First-principles data

Q: What does r²SCAN give for LuB₂C₂ [P4/mbm, No. 127] (rich: C)?
A: The surface energy of the lowest termination of the easiest face where C is richest is 1.15 J/m² and the work function of the lowest termination of the easiest face where C is richest is 5.51 eV.

Task: estimate the r²SCAN result for Ta₂Hf₂In₂N₃ [P3̄m1, No. 164].
Answer: density 12.55 g/cm³, energy above competing phases 134 meV/atom, cohesive energy 6.37 eV/atom and states at Fermi level 0.28 per eV per atom

Task: estimate the r²SCAN+rVV10 result for Al₁₀Zn₅W₃ [P321, No. 150].
Answer: shear modulus 49 GPa and Young's modulus 131 GPa

Task: estimate the PBEsol against the same mixture relaxed again result for Ba3In2N4 [C2/c] (compare: mixture).
Answer: energy in PBEsol above the mixture of its competing phases 258 meV per atom

Q: What does r²SCAN give for the (1 0 0) face of IrCr₃Cd₂S₈ [P4₃32, No. 212]?
A: The ionization potential is 5.16 eV.

Task: estimate the r²SCAN result for the (10-12) surface of Ba24Rh(BO3)8P7 [P-3m1].
Answer: surface energy 0.79 J/m²

Q: What does r²SCAN+rVV10 give for Sc₁₈NaS₂₁ [P6̄2m, No. 189]?
A: The density is 3.21 g/cm³, the energy above competing phases is 90 meV/atom, the cohesive energy is 5.65 eV/atom and the states at Fermi level is 0.30 per eV per atom.

Task: estimate the HSE result for ZrSrB₂S₆ [R3̄, No. 148].
Answer: theoretical least direct gap 2.63 eV and theoretical band gap with spin-orbit coupling 2.55 eV

Task: estimate the r²SCAN result for CdPtO₄H₂ [C2/m, No. 12].
Answer: density 7.22 g/cm³, energy above competing phases 6 meV/atom and cohesive energy 3.83 eV/atom

Q: What does r²SCAN give for Zn₂SbB₃O₉ [P3̄c1, No. 165]?
A: The electronic permittivity by r2SCAN is 3.47.

Task: estimate the HSE result for Hg₂CuPCl₂ [I4₁/amd, No. 141].
Answer: net moment 0.00 μB per atom

Task: estimate the r²SCAN+rVV10 result for HgBe4Te5 [I-4].
Answer: bulk modulus 57 GPa

Q: What does r²SCAN give for W₁₁Li₉N₂₀ [C2/m, No. 12]?
A: The net moment is 0.00 μB per atom.

Q: What does r²SCAN give for Mg₁₂Nd [I4/mmm, No. 139] (remark: 4f moments left out)?
A: The net moment is 0.00 μB per atom.

Q: What does r²SCAN give for GaNaH₃ [P2₁/c, No. 14]?
A: The bulk modulus is 18 GPa.

Q: What does HSE give for a Vac_O× center in InSiAsO₆ [P3̄1c, No. 163] (O-rich)?
A: The defect formation energy is 4.40 eV.